First-principles data

Formula; System; Method; Remark; Piezoelectric constant d33,f of a clamped film (along its normal) [pm/V]
polar orthorhombic Hf0.5Zr0.5O2 (space group 29) with cation-site Sr at 6.25% and compensating O vacancies on 3.12% of the O sublattice; (111) film at 0% biaxial strain, one quasi-random Hf15Zr15Sr2O62 cell, single domain, axis 1 the long one and 3 along the polarization as counted from fluorite; r2SCAN; not checked against measurements; -4.15